Simulation summary

LaYO₃ [#161], compare: mixture by LDA => computed band gap in LDA 4.16 eV
CrB-type ZrSi, compare: elements by LDA => computed band gap in LDA 0.00 eV [observed: ZrSi (phase not stated): band gap = 0 eV (metallic, no gap)]